W(110) (clean surface), surface W atom (bonded to H and 10 W, and to Si of the adsorbate; level with the adsorbate-free surface's top heavy atom; one of 2 alike) beside reacted SiH2(NEt2)2 (split into C8H21N2Si (on W) and H (on W)), at a coverage of 0.67/nm²
functional: PBEsol ΔSCF on r2SCAN+rVV10 geometries
remark: its lab check passed, but had no case like this; other products may be lower
W 4f7/2 binding energy (referenced to the Fermi level, calibrated to one measured line): 31.10 eV
W 4f7/2 CLS relative to the substrate component: -0.29 eV